Relaxed structures from a DFT study of interstitial H in amorphous Sn-Zn oxide (Sn:Zn = 2:1)

They can include metastable forms and reference structures, such as a clean host or a free molecule. Learned potentials proposed many of the starting structures, and made any amorphous part.

A periodic cell (HO95Sn38Zn19, charge -1), relaxed in HSE06:
153
Lattice="12.2339 0 0 0 12.2339 0 0 0 12.2339" pbc="T T T"
O 8.583 8.91 0.117
O 0.429 11.121 0.149
Zn 3.087 4.442 0.341
O 6.761 6.634 0.417
Sn 11.648 9.316 0.405
O 1.328 3.698 0.454
O 4.964 0.777 0.602
O 3.531 6.431 0.696
Sn 8.883 6.919 0.712
Sn 10.208 0.439 0.818
O 9.56 2.344 0.785
O 10.881 7.427 0.831
O 12.146 1.387 0.96
O 8.905 4.865 0.953
Sn 5.142 7.524 1.136
O 8.153 12.218 1.114
O 2.911 10.852 1.189
O 6.775 2.67 1.325
O 10.395 10.661 1.284
Zn 4.912 11.045 1.352
Sn 1.588 0.236 1.546
O 4.411 3.891 1.582
Zn 8.418 10.108 1.587
Sn 12.002 3.378 1.666
Sn 0.434 6.824 1.817
O 0.378 8.809 2.096
Sn 8.457 3.367 2.238
O 5.213 9.252 2.2
Sn 4.967 2.047 2.275
O 8.38 7.608 2.452
O 2.868 1.426 2.62
O 11.998 5.179 2.572
Zn 2.057 9.643 2.604
O 10.4 0.453 2.867
O 10.388 3.341 2.95
O 2.032 6.803 3
Zn 7.586 0.374 3.11
O 5.212 6.818 3.085
O 0.922 11.357 3.056
Zn 11.26 10.935 3.22
O 5.519 0.305 3.254
Zn 4.539 4.997 3.255
O 7.94 10.746 3.332
O 0.497 2.453 3.383
O 7.834 4.662 3.706
O 8.218 2.072 3.792
O 5.5 3.305 3.794
Sn 8.156 6.596 4.104
Sn 5.06 8.608 4.201
O 3.125 9.242 4.169
Sn 10.828 1.793 4.287
O 10.413 9.622 4.305
Zn 11.062 4.934 4.36
O 10.126 6.692 4.387
Sn 1.934 1.512 4.545
O 7.088 8.308 4.55
O 3.129 5.017 4.689
Sn 1.921 6.669 4.949
O 0.832 8.518 4.868
Sn 8.479 9.717 4.892
O 2.88 11.912 4.877
Sn 7.026 3.267 5.144
O 0.162 0.813 5.235
Sn 4.933 0.131 5.288
O 3.905 1.912 5.269
O 5.434 10.302 5.336
O 10.731 3.374 5.514
O 0.054 6.076 5.489
Sn 11.219 8.073 5.463
O 9.932 0.439 5.629
Sn 1.904 10.258 5.58
O 6.553 1.345 5.705
O 7.733 6.035 5.944
O 4.521 7.431 5.899
O 1.806 2.832 6.118
Sn 3.672 3.738 6.101
O 5.561 4.461 6.162
O 9.437 8.502 6.323
Zn 8.203 0.613 6.437
O 0.12 10.591 6.5
O 7.966 10.736 6.54
O 8.228 3.336 6.78
Sn 11.496 0.132 6.926
Sn 6.064 6.384 6.934
O 2.061 6.334 6.981
O 2.292 9.011 7.026
H 2.783 11.262 7.088
O 6.803 8.219 7.316
O 5.222 11.95 7.283
Sn 10.182 3.616 7.447
O 10.264 5.648 7.439
Sn 6.088 10.079 7.351
Zn 8.768 6.96 7.55
O 11.824 7.951 7.512
Sn 0.059 5.982 7.627
Zn 9.456 9.875 7.721
O 0.02 3.984 7.812
Sn 3.43 7.659 7.82
O 10.549 1.684 8.017
O 3.055 3.88 8.029
O 0.772 0.765 8.058
Sn 1.481 2.594 8.187
O 7.857 0.864 8.277
O 4.598 6.118 8.296
Zn 5.933 1.207 8.388
Zn 0.886 9.153 8.383
O 4.559 9.233 8.508
O 10.424 11.373 8.46
Zn 2.397 11.879 8.483
O 7.32 5.82 8.574
O 5.653 3.167 8.678
Zn 7.476 3.755 8.655
O 9.204 8.485 9.047
O 3.058 1.356 9.157
O 6.779 10.453 9.248
O 9.381 3.594 9.369
Sn 9.389 0.787 9.465
Sn 4.284 4.364 9.539
O 2.29 7.856 9.45
O 1.172 10.675 9.626
O 12.034 6.096 9.678
O 0.863 2.948 10.07
Zn 10.608 7.399 10.067
Zn 11.534 11.022 10.112
O 5.76 0.771 10.299
O 6.651 8.207 10.43
Sn 5.226 9.719 10.378
O 2.552 5.227 10.527
Sn 7 6.237 10.541
Sn 8.235 9.47 10.476
O 3.768 11.161 10.536
O 8.668 11.408 10.749
O 11.01 9.258 10.778
O 8.333 1.721 10.914
O 5.155 5.554 10.856
O 10.905 0.539 10.958
Sn 3.938 1.13 10.963
O 7.348 4.258 11.011
Sn 0.563 4.715 10.973
O 9.024 6.491 10.973
Zn 0.411 1.527 11.221
O 4.168 3.115 11.208
Sn 2.609 7.196 11.295
Sn 9.2 3.634 11.406
Sn 2.127 10.571 11.459
Sn 7.079 0.255 11.666
O 4.223 8.537 11.677
O 2.151 0.664 11.818
O 11.147 4.007 11.894
O 1.47 8.774 11.897
O 6.178 10.66 11.984
Zn 5.844 3.891 12.228
O 0.951 6.317 12.205

A periodic cell (HO95Sn38Zn19, charge -1), relaxed in r2SCAN:
153
Lattice="12.2339 0 0 0 12.2339 0 0 0 12.2339" pbc="T T T"
O 8.629 8.901 0.13
Zn 3.111 4.431 0.312
O 0.478 11.11 0.254
O 4.957 0.875 0.432
O 1.364 3.682 0.439
O 6.772 6.593 0.429
Sn 11.674 9.296 0.406
O 3.51 6.398 0.675
Sn 8.901 6.911 0.719
Sn 10.242 0.403 0.789
O 9.631 2.335 0.798
O 10.91 7.405 0.848
O 8.941 4.86 0.947
O 12.201 1.345 0.988
O 8.219 12.204 1.098
O 6.833 2.679 1.237
Sn 5.136 7.473 1.154
O 2.981 10.832 1.202
O 10.431 10.621 1.318
O 4.437 3.863 1.55
Zn 5.022 11.108 1.506
Sn 1.619 0.149 1.61
Zn 8.434 10.098 1.585
Sn 12.053 3.344 1.687
Sn 0.484 6.805 1.801
O 0.432 8.803 2.105
Sn 5.035 2.008 2.191
Sn 8.477 3.359 2.222
O 5.172 9.208 2.227
O 8.382 7.597 2.461
Zn 2.209 9.483 2.484
O 12.136 5.152 2.619
O 2.876 1.284 2.721
O 5.778 0.259 2.822
O 10.422 0.412 2.857
O 10.406 3.388 2.957
O 2.13 6.893 2.97
Zn 7.708 0.356 3.072
O 5.222 6.76 3.115
Zn 11.281 10.906 3.247
Zn 4.593 4.929 3.256
O 7.95 10.71 3.325
O 1.024 11.26 3.287
O 0.495 2.433 3.408
O 7.808 4.624 3.69
O 8.306 2.048 3.822
O 5.53 3.228 3.762
H 4.04 11.708 3.992
Sn 8.138 6.558 4.106
Sn 5.06 8.604 4.228
O 3.136 9.366 4.169
Sn 10.7 1.783 4.29
Zn 11.067 4.889 4.349
O 10.41 9.55 4.264
O 10.129 6.628 4.378
Sn 1.856 1.458 4.638
O 3.117 4.94 4.649
O 7.086 8.261 4.567
Sn 1.936 6.574 4.904
O 0.839 8.419 4.899
Sn 8.468 9.693 4.898
O 0.024 0.809 5.22
O 3.856 1.884 5.248
Sn 7.013 3.221 5.154
Sn 4.828 0.028 5.379
Sn 1.665 10.24 5.373
O 5.538 10.194 5.443
O 10.694 3.362 5.531
O 0.077 5.981 5.49
Sn 11.19 8.024 5.461
O 9.83 0.386 5.62
O 6.478 1.255 5.682
O 2.488 12.01 5.844
O 7.702 5.97 5.947
O 4.447 7.455 5.891
O 1.727 2.841 6.131
Sn 3.641 3.682 6.108
O 5.52 4.447 6.122
O 9.413 8.448 6.319
Zn 8.132 0.555 6.438
O 12.145 10.494 6.43
O 7.999 10.698 6.589
O 8.188 3.284 6.798
Sn 11.418 0.092 6.912
Sn 6.022 6.344 6.947
O 2.041 6.527 6.952
O 2.406 9.574 7.158
O 10.25 5.656 7.428
O 6.833 8.143 7.353
Sn 6.144 10.026 7.408
O 5.069 11.876 7.375
Sn 10.159 3.606 7.458
O 11.839 7.948 7.506
Sn 0.059 5.963 7.631
Zn 8.722 6.93 7.558
Zn 9.527 9.815 7.707
Sn 3.393 7.84 7.76
O -0.001 3.96 7.871
O 0.775 0.64 8.002
O 10.545 1.659 8.031
O 2.98 3.904 8.013
Zn 2.489 11.763 8.119
Sn 1.458 2.505 8.176
O 7.815 0.875 8.268
Zn 5.883 1.205 8.336
O 4.513 6.189 8.275
Zn 0.836 9.179 8.381
O 10.387 11.343 8.484
O 5.604 3.173 8.614
O 7.287 5.768 8.576
O 4.63 9.212 8.573
Zn 7.447 3.704 8.697
O 3.083 1.245 8.974
O 9.234 8.439 9.038
O 6.839 10.459 9.277
O 9.368 3.593 9.362
O 2.238 7.928 9.4
Sn 9.349 0.761 9.475
Sn 4.252 4.423 9.482
O 1.191 10.708 9.591
O 12.04 6.099 9.676
O 0.941 2.887 10.085
Zn 10.619 7.379 10.056
Zn 11.567 11.037 10.071
O 5.785 0.755 10.223
O 2.537 5.267 10.465
Sn 7.01 6.24 10.542
O 6.713 8.223 10.469
Sn 8.322 9.486 10.481
Sn 5.288 9.735 10.452
O 3.816 11.149 10.496
Sn 3.929 1.121 10.836
O 5.149 5.563 10.845
O 11.003 9.28 10.771
O 8.681 11.436 10.792
O 8.331 1.741 10.929
Sn 0.584 4.69 10.948
O 10.946 0.523 10.954
O 7.346 4.245 10.982
O 9.054 6.461 10.972
O 4.114 3.128 11.117
Sn 2.613 7.215 11.246
Zn 0.449 1.491 11.25
Sn 9.217 3.638 11.408
Sn 2.154 10.621 11.421
Sn 7.022 0.327 11.725
O 4.245 8.505 11.68
O 2.176 0.611 11.787
O 11.177 3.991 11.878
O 1.492 8.803 11.882
O 6.195 10.686 12.068
Zn 5.824 3.881 12.162
O 0.954 6.325 12.168

A periodic cell (HO95Sn38Zn19, charge -1), relaxed in HSE06:
153
Lattice="12.2339 0 0 0 12.2339 0 0 0 12.2339" pbc="T T T"
O 8.628 8.904 0.121
Zn 3.114 4.43 0.302
O 0.492 11.116 0.252
O 4.98 0.908 0.405
O 1.347 3.704 0.445
O 6.768 6.617 0.429
Sn 11.695 9.303 0.41
O 3.516 6.409 0.678
Sn 8.905 6.913 0.716
Sn 10.246 0.421 0.792
O 9.609 2.336 0.789
O 10.909 7.426 0.848
O 8.949 4.864 0.937
O 12.202 1.355 0.994
O 8.232 12.199 1.057
Sn 5.134 7.476 1.161
O 2.986 10.857 1.196
O 6.837 2.732 1.251
O 10.453 10.639 1.3
Zn 5.033 11.106 1.489
Sn 1.618 0.163 1.609
O 4.415 3.847 1.558
Zn 8.467 10.115 1.575
Sn 12.06 3.348 1.698
Sn 0.472 6.801 1.795
O 0.454 8.786 2.085
Sn 5.07 2.022 2.174
Sn 8.484 3.379 2.223
O 5.165 9.199 2.233
O 8.403 7.56 2.465
Zn 2.19 9.546 2.501
O 12.067 5.165 2.587
O 2.86 1.27 2.742
O 5.794 0.269 2.751
O 10.42 0.427 2.853
O 10.408 3.364 2.945
Zn 7.71 0.358 3.05
O 2.077 6.822 2.995
O 5.192 6.767 3.115
Zn 11.273 10.916 3.25
O 1.011 11.262 3.241
Zn 4.567 4.924 3.262
O 7.98 10.714 3.324
O 0.503 2.454 3.415
O 7.822 4.628 3.701
O 8.289 2.061 3.803
O 5.526 3.225 3.765
H 4.153 11.759 3.979
Sn 8.149 6.556 4.118
Sn 5.051 8.593 4.233
O 3.125 9.353 4.176
Sn 10.717 1.79 4.285
O 10.401 9.548 4.269
Zn 11.056 4.894 4.351
O 10.125 6.644 4.42
O 7.091 8.262 4.544
Sn 1.865 1.457 4.641
O 3.119 4.945 4.689
Sn 1.897 6.544 4.917
O 0.832 8.406 4.912
Sn 8.464 9.684 4.891
Sn 7.011 3.211 5.144
O 0.033 0.825 5.211
O 3.856 1.884 5.282
Sn 4.818 0.038 5.425
Sn 1.678 10.213 5.407
O 10.676 3.359 5.524
O 0.06 5.968 5.509
Sn 11.187 8.048 5.476
O 5.509 10.165 5.459
O 9.848 0.406 5.616
O 6.483 1.255 5.671
O 2.497 11.992 5.787
O 7.687 5.986 5.947
O 4.466 7.451 5.908
O 1.743 2.83 6.141
Sn 3.649 3.677 6.121
O 5.523 4.435 6.13
O 9.417 8.468 6.327
Zn 8.136 0.548 6.426
O 12.144 10.513 6.385
O 7.982 10.689 6.567
O 8.186 3.293 6.785
Sn 11.427 0.099 6.896
Sn 6.019 6.339 6.953
O 2.024 6.53 6.952
O 2.388 9.542 7.178
O 10.238 5.639 7.448
O 6.831 8.135 7.351
Sn 6.135 10.006 7.398
O 5.098 11.87 7.379
Sn 10.153 3.596 7.452
O 11.838 7.94 7.508
Sn 0.032 5.956 7.632
Zn 8.714 6.939 7.551
Zn 9.495 9.839 7.717
Sn 3.395 7.816 7.752
O 12.228 3.958 7.851
O 0.776 0.66 7.979
O 10.55 1.658 8.023
O 2.992 3.887 8.021
Sn 1.453 2.518 8.176
Zn 2.43 11.758 8.232
O 7.841 0.86 8.261
Zn 5.917 1.205 8.345
O 4.508 6.172 8.268
Zn 0.863 9.116 8.447
O 10.406 11.358 8.47
O 5.609 3.177 8.631
O 7.277 5.781 8.586
O 4.623 9.193 8.559
Zn 7.45 3.727 8.687
O 3.056 1.247 9.011
O 9.232 8.474 9.061
O 6.81 10.434 9.268
O 9.372 3.573 9.36
O 2.262 7.899 9.407
Sn 9.366 0.763 9.464
Sn 4.255 4.419 9.485
O 1.194 10.707 9.607
O 12.04 6.091 9.673
O 0.924 2.906 10.076
Zn 10.617 7.389 10.077
Zn 11.553 11.032 10.079
O 5.776 0.738 10.217
Sn 5.264 9.719 10.434
O 2.542 5.267 10.489
O 6.691 8.212 10.463
Sn 8.274 9.476 10.485
O 3.803 11.138 10.495
Sn 7.011 6.239 10.551
O 8.671 11.417 10.745
Sn 3.937 1.129 10.845
O 5.165 5.541 10.843
O 11.069 9.263 10.776
O 8.335 1.722 10.916
O 10.937 0.523 10.965
O 7.372 4.255 10.982
Sn 0.579 4.699 10.954
O 9.039 6.489 10.977
O 4.116 3.128 11.107
Zn 0.452 1.509 11.258
Sn 2.617 7.216 11.261
Sn 9.22 3.62 11.405
Sn 2.159 10.632 11.441
Sn 7.037 0.295 11.682
O 4.252 8.494 11.677
O 2.184 0.624 11.798
O 11.175 3.978 11.864
O 1.517 8.813 11.876
O 6.189 10.68 12.033
Zn 5.831 3.88 12.149
O 0.95 6.337 12.167

A periodic cell (HO95Sn38Zn19, charge -1), relaxed in r2SCAN:
153
Lattice="12.2339 0 0 0 12.2339 0 0 0 12.2339" pbc="T T T"
O 1.718 8.112 0.035
O 6.275 10.775 0.001
O 1.44 5.623 0.051
O 1.046 3.173 0.304
O 8.848 8.92 0.314
O 6.815 6.64 0.385
O 10.979 7.174 0.392
Zn 2.77 3.99 0.532
Sn 11.266 9.229 0.52
Sn 8.905 6.823 0.721
O 4.896 0.761 0.771
O 9.928 2.455 0.82
Sn 10.202 0.441 0.86
O 8.85 4.796 0.918
O 3.835 6.185 0.893
O 12.162 0.901 1.053
O 6.912 2.531 1.075
O 2.906 10.428 1.141
O 8.211 0.066 1.279
Sn 5.282 7.456 1.344
Zn 4.828 10.91 1.4
Sn 1.535 11.948 1.385
Sn 0.62 6.766 1.484
O 10.389 10.726 1.451
Sn 11.748 3.374 1.581
O 4.312 3.7 1.603
Zn 8.289 10.266 1.658
O 0.07 8.611 2.119
Sn 8.353 3.375 2.267
O 5.385 9.225 2.325
O 12.093 5.212 2.41
O 8.368 7.521 2.448
O 2.607 0.995 2.474
Zn 2.045 9.114 2.469
Sn 4.534 1.911 2.559
O 2.085 7.065 2.896
O 10.318 0.514 2.963
O 10.242 3.587 3.017
O 1.007 10.989 3.211
O 0.256 2.587 3.307
Zn 4.612 4.895 3.292
O 5.385 6.737 3.276
O 5.352 0.272 3.449
Zn 11.282 11.121 3.383
O 7.861 10.814 3.46
Zn 7.438 0.414 3.631
O 5.777 3.187 3.636
O 7.791 4.677 3.744
O 8.335 2.112 3.868
O 3.355 2.705 4.073
O 3.213 9.301 4.105
Zn 11.154 5.001 4.24
Sn 8.114 6.6 4.158
Sn 1.706 1.581 4.295
Sn 10.606 1.916 4.331
Sn 5.146 8.67 4.298
O 10.38 9.706 4.292
O 10.118 6.686 4.353
O 7.161 8.364 4.625
O 3.201 5.243 4.776
Sn 1.992 6.806 4.91
O 0.894 8.563 4.882
O 0.018 0.746 5.014
Sn 8.48 9.844 5.043
Sn 7.02 3.214 5.226
Sn 1.858 10.396 5.178
O 2.856 12.156 5.169
Sn 11.197 8.111 5.288
O 5.5 10.343 5.437
Sn 4.926 0.143 5.501
O 10.727 3.534 5.533
O 0.119 6.142 5.46
O 6.83 1.058 5.61
O 9.883 0.563 5.834
Sn 3.576 3.606 5.944
O 1.65 2.791 5.973
O 7.702 6.008 6.01
O 4.483 7.624 5.972
O 5.518 4.465 6.069
O 9.439 8.519 6.301
O 0.142 10.627 6.265
O 4.482 1.893 6.39
O 7.998 10.813 6.751
Sn 11.606 0.172 6.882
Zn 8.269 0.674 6.884
O 8.226 3.128 6.89
Sn 5.95 6.37 6.917
O 1.952 6.895 7.048
O 2.576 9.805 7.142
O 6.837 8.183 7.37
O 11.744 8.201 7.397
Sn 6.164 10.059 7.419
Sn 10.255 3.721 7.468
O 10.236 5.78 7.505
O 5.136 11.839 7.49
Sn 0.032 6.239 7.628
Zn 8.66 7.033 7.569
O 1.186 0.53 7.749
Zn 10.032 9.62 7.794
O 11.269 1.956 7.87
O 2.955 3.706 7.912
Sn 3.407 7.994 7.923
Zn 0.714 9.616 7.917
Sn 1.2 2.542 7.963
O 0.08 4.28 7.954
O 4.394 6.183 8.17
Zn 5.003 1.479 8.262
O 10.78 11.251 8.419
Zn 2.66 11.615 8.455
O 7.189 5.821 8.596
Zn 7.425 3.798 8.686
O 4.779 9.238 8.704
O 5.618 3.241 8.773
O 9.27 8.374 9.051
O 3.328 1.058 9.183
O 9.323 3.55 9.301
Sn 4.13 4.396 9.403
O 6.813 10.682 9.352
Sn 9.313 0.706 9.549
H 6.645 11.64 9.519
O 1.244 10.505 9.577
O 12.152 6.348 9.694
O 2.656 8.139 9.845
O 0.958 2.799 9.95
O 2.441 5.279 10.085
Zn 10.574 7.26 10.207
Zn 11.741 11.114 10.258
O 5.848 0.767 10.445
Sn 6.899 6.305 10.548
O 6.921 8.379 10.5
Sn 8.646 9.486 10.606
Sn 0.552 4.641 10.671
O 4.93 5.795 10.696
Sn 5.413 9.735 10.651
O 3.789 10.94 10.706
O 10.833 9.355 10.793
O 10.961 0.581 10.93
O 8.743 11.424 10.899
O 7.176 4.296 10.994
O 8.948 6.402 10.957
Sn 3.917 0.986 11.075
O 8.396 1.776 11.082
O 4.021 3.114 11.199
Sn 9.133 3.717 11.35
Sn 2.207 9.803 11.277
Zn 0.519 1.548 11.371
Sn 3.082 6.796 11.355
O 11.066 4.273 11.631
O 2.14 0.521 11.822
O 4.464 8.428 11.88
Sn 6.945 0.652 12.112
Zn 5.694 3.718 12.217
O 0.528 10.606 12.221

A periodic cell (HO95Sn38Zn19, charge -1), relaxed in HSE06:
153
Lattice="12.2339 0 0 0 12.2339 0 0 0 12.2339" pbc="T T T"
O 1.743 8.113 0.022
O 1.426 5.643 0.059
O 1.02 3.201 0.294
O 6.829 6.651 0.387
O 8.855 8.913 0.362
Zn 2.779 4.001 0.506
O 10.985 7.173 0.47
Sn 11.296 9.217 0.538
Sn 8.929 6.806 0.727
O 4.913 0.786 0.795
O 9.987 2.456 0.797
Sn 10.242 0.445 0.858
O 8.858 4.779 0.897
O 3.85 6.183 0.868
O 12.194 0.889 1.056
O 6.957 2.547 1.063
O 2.905 10.429 1.148
O 8.26 0.055 1.213
Sn 5.289 7.45 1.335
O 10.427 10.729 1.439
Zn 4.822 10.875 1.365
Sn 1.553 11.941 1.392
Sn 0.616 6.752 1.503
Sn 11.76 3.363 1.604
O 4.303 3.687 1.609
Zn 8.337 10.303 1.66
O 0.117 8.61 2.109
Sn 8.363 3.391 2.276
O 5.37 9.207 2.325
O 12.09 5.197 2.414
O 2.603 0.991 2.495
O 8.402 7.446 2.463
Zn 2.062 9.107 2.478
Sn 4.512 1.92 2.58
O 2.076 7.037 2.907
O 10.337 0.522 2.956
O 10.243 3.568 3.011
O 1.017 10.991 3.218
O 0.259 2.58 3.315
Zn 4.593 4.898 3.297
O 5.349 6.745 3.259
Zn 11.291 11.118 3.39
O 5.34 0.304 3.482
O 7.872 10.839 3.46
O 5.767 3.192 3.641
Zn 7.411 0.426 3.691
O 7.797 4.674 3.759
O 8.325 2.121 3.86
O 3.341 2.711 4.082
O 3.211 9.279 4.127
Sn 8.149 6.585 4.184
Sn 1.708 1.577 4.309
Sn 10.607 1.911 4.333
Zn 11.164 4.995 4.255
Sn 5.144 8.653 4.295
O 10.368 9.701 4.292
O 10.136 6.694 4.413
O 7.164 8.348 4.586
O 3.204 5.247 4.801
Sn 1.97 6.787 4.908
O 0.884 8.549 4.881
O 0.02 0.765 5.024
Sn 8.462 9.821 5.01
Sn 7.007 3.219 5.222
Sn 1.859 10.378 5.186
O 2.852 12.139 5.172
Sn 11.193 8.141 5.33
O 5.523 10.338 5.422
Sn 4.913 0.143 5.503
O 10.694 3.522 5.529
O 0.139 6.107 5.457
O 6.825 1.068 5.622
O 9.894 0.568 5.833
O 1.67 2.777 5.984
Sn 3.577 3.611 5.952
O 7.691 6.023 6.019
O 4.516 7.631 5.982
O 5.522 4.466 6.08
O 0.14 10.641 6.245
O 9.426 8.543 6.293
O 4.477 1.897 6.374
O 8.022 10.786 6.749
Sn 11.614 0.181 6.881
Zn 8.287 0.753 6.887
O 8.216 3.12 6.878
Sn 5.954 6.388 6.931
O 1.969 6.879 7.03
O 2.541 9.78 7.14
O 11.755 8.143 7.362
O 6.837 8.205 7.358
Sn 6.14 10.062 7.412
Sn 10.253 3.712 7.469
O 10.239 5.759 7.517
O 5.141 11.842 7.459
Sn 0.044 6.213 7.596
Zn 8.682 7.045 7.563
Zn 9.69 9.833 7.75
O 1.177 0.55 7.761
O 11.273 1.963 7.85
O 2.962 3.696 7.922
O 0.078 4.268 7.9
Sn 3.395 7.993 7.912
Zn 0.645 9.606 7.897
Sn 1.187 2.556 7.96
Zn 4.961 1.499 8.247
O 4.394 6.189 8.166
O 10.786 11.26 8.399
Zn 2.604 11.611 8.498
O 7.188 5.846 8.606
Zn 7.423 3.819 8.685
O 4.766 9.231 8.688
O 5.612 3.249 8.787
O 9.275 8.438 9.019
O 3.335 1.032 9.212
O 9.315 3.543 9.294
O 6.742 10.716 9.331
Sn 4.138 4.414 9.399
H 6.567 11.666 9.501
Sn 9.305 0.654 9.565
O 1.216 10.474 9.573
O 12.172 6.321 9.66
O 2.669 8.124 9.838
O 0.931 2.822 9.941
O 2.462 5.257 10.136
Zn 10.601 7.276 10.122
Zn 11.701 11.065 10.258
O 5.844 0.787 10.481
O 6.912 8.393 10.494
Sn 6.913 6.317 10.558
Sn 5.408 9.744 10.636
Sn 0.548 4.65 10.694
O 4.953 5.797 10.684
Sn 8.669 9.4 10.655
O 3.768 10.914 10.715
O 10.852 9.286 10.825
O 8.772 11.332 10.823
O 10.953 0.548 10.949
O 7.223 4.316 10.994
O 8.947 6.538 10.955
Sn 3.928 1.006 11.092
O 8.406 1.739 11.091
O 4.037 3.117 11.201
Sn 9.15 3.663 11.346
Sn 2.194 9.787 11.26
Zn 0.532 1.551 11.372
Sn 3.097 6.806 11.351
O 11.04 4.31 11.583
O 2.167 0.549 11.85
O 4.492 8.424 11.873
Sn 6.931 0.667 12.138
Zn 5.712 3.72 12.211
O 0.545 10.597 12.217
O 6.258 10.798 12.214

A periodic cell (O95Sn38Zn19), relaxed in r2SCAN:
152
Lattice="12.2339 0 0 0 12.2339 0 0 0 12.2339" pbc="T T T"
O 1.473 5.638 0.057
O 8.835 8.943 0.202
O 1.104 3.181 0.321
O 6.844 6.647 0.39
O 11.013 7.165 0.391
Zn 2.81 4.06 0.5
Sn 11.336 9.199 0.457
O 4.897 0.802 0.717
Sn 8.931 6.859 0.669
O 9.932 2.408 0.802
Sn 10.263 0.415 0.939
O 7.011 2.504 0.913
O 8.897 4.812 0.885
O 3.854 6.278 0.852
O 12.214 0.919 1.12
O 2.96 10.446 1.121
O 8.239 0.072 1.206
Sn 5.306 7.549 1.27
O 10.432 10.677 1.41
Zn 4.897 11.022 1.423
Sn 1.572 11.938 1.384
Sn 0.651 6.767 1.506
Sn 11.792 3.355 1.576
O 4.34 3.723 1.553
Zn 8.314 10.24 1.582
O 0.131 8.635 2.088
Sn 8.416 3.336 2.173
O 5.433 9.295 2.284
O 12.15 5.188 2.408
O 8.519 7.559 2.429
O 2.62 0.977 2.482
Sn 4.533 1.908 2.5
Zn 2.097 9.126 2.477
O 2.126 7.084 2.9
O 10.37 0.419 2.987
O 10.296 3.56 2.999
Zn 4.645 4.95 3.194
O 5.395 6.794 3.2
O 1.04 10.989 3.243
O 5.31 0.208 3.348
O 0.297 2.564 3.337
Zn 11.323 10.989 3.325
Zn 7.392 0.407 3.438
O 7.911 10.811 3.382
O 5.815 3.194 3.517
O 7.852 4.665 3.661
O 8.369 2.077 3.767
O 3.41 2.655 4.059
Sn 8.186 6.585 4.103
O 3.241 9.351 4.103
Sn 1.753 1.548 4.322
Sn 10.678 1.873 4.279
Zn 11.212 4.943 4.25
Sn 5.173 8.698 4.261
O 10.428 9.628 4.278
O 10.18 6.632 4.389
O 7.194 8.337 4.553
O 3.251 5.207 4.7
Sn 2.064 6.783 4.91
O 0.914 8.537 4.914
Sn 8.515 9.802 4.943
O 0.069 0.768 5.111
Sn 7.051 3.248 5.103
Sn 1.838 10.371 5.21
O 2.849 12.134 5.242
O 6.762 1.08 5.384
O 0.216 6.034 5.427
Sn 11.224 8.059 5.354
O 5.579 10.347 5.431
Sn 4.927 0.119 5.473
O 10.731 3.418 5.553
O 9.925 0.485 5.719
Sn 3.677 3.6 5.884
O 4.482 7.612 5.906
O 1.788 2.707 6.029
O 5.578 4.475 5.992
O 7.746 5.98 5.951
O 9.449 8.52 6.289
O 4.511 1.871 6.409
O 0.106 10.612 6.385
Zn 8.23 0.689 6.468
O 8.125 10.843 6.677
O 8.177 2.999 6.823
Sn 11.527 0.154 6.906
Sn 5.998 6.4 6.853
O 2.015 6.828 7.035
O 2.552 9.797 7.138
O 6.883 8.2 7.273
Sn 10.181 3.682 7.45
O 10.285 5.723 7.37
O 11.789 8.038 7.393
Zn 8.72 6.996 7.528
Sn 6.284 10.094 7.454
O 5.333 11.895 7.46
Sn 0.092 6.059 7.561
Zn 9.703 9.782 7.738
O 3.037 3.875 7.848
O 0.034 4.023 7.855
Sn 3.45 8.008 7.879
Zn 0.713 9.452 7.941
O 0.907 0.635 7.977
Sn 1.533 2.538 8.049
O 10.449 1.674 8.103
O 4.478 6.236 8.147
Zn 5.109 1.45 8.283
O 7.212 5.857 8.547
O 10.551 11.343 8.51
Zn 2.546 11.63 8.542
Zn 7.399 3.834 8.631
O 4.804 9.299 8.63
O 5.614 3.275 8.723
O 9.271 8.385 9.012
O 3.242 1.162 9.073
O 9.273 3.847 9.244
O 7.058 10.541 9.319
Sn 4.189 4.478 9.385
O 1.274 10.448 9.549
O 12.116 6.223 9.615
Sn 9.699 0.686 9.703
O 2.684 8.153 9.783
O 0.991 2.829 9.96
O 2.455 5.303 10.064
Zn 10.596 7.301 10.085
Zn 11.848 11.014 10.319
O 5.814 0.919 10.382
Sn 6.917 6.321 10.518
O 6.884 8.332 10.541
Sn 8.554 9.551 10.499
Sn 5.482 9.839 10.528
O 3.81 11.032 10.575
Sn 0.584 4.65 10.711
O 4.942 5.855 10.684
O 10.864 9.333 10.744
O 8.495 1.85 10.808
O 8.999 6.338 10.918
O 8.836 11.519 10.902
O 11.185 0.521 11.021
Sn 3.921 1.053 11.035
O 7.151 4.319 10.968
O 4.008 3.165 11.152
Sn 9.143 3.87 11.264
Sn 3.097 6.839 11.305
Sn 2.337 9.809 11.296
Zn 0.615 1.586 11.408
O 11.107 4.196 11.639
O 2.18 0.518 11.804
O 4.432 8.573 11.802
Sn 7.042 0.64 11.934
O 6.313 10.85 12.142
Zn 5.712 3.688 12.188
O 1.705 8.121 12.201
O 0.596 10.605 12.201
